Computed values

ωB97X-D3(BJ) predicts that the gas-phase oxidative addition Ru(PhEt) + SiH4 → RuH(PhEt)(SiH3) (PhEt: ethylbenzene) has a length of the reacting Si–H bond in the second reactant of 1.48 Å, a MBO of the reacting Si–H bond in reactant 2 of 0.96 and a Si Hirshfeld charge (reactant 2) of 0.29 e. ωB97X-D3(BJ) gives the gas-phase reaction Si(OCH3)3(CH2CH2CH3) + SiH(NH2)3 → SiH(OCH3)2(CH2CH2CH3) + Si(NH2)3(OCH3) (second reactant: a molecular model of a hydride on nitride; surface modeled: silicon nitride) a d(Si–H) of the new bond in the first product of 1.49 Å, a Si-H Mayer BO (bond formed, product 1) of 0.96, a Hirshfeld charge of Si in the first product of 0.45 e, a Si-O distance (new bond, second product) of 1.65 Å, a BO_Mayer(Si–O) of the new bond in product 2 of 1.14 and a q_Hirshfeld(Si) in product 2 of 0.49 e.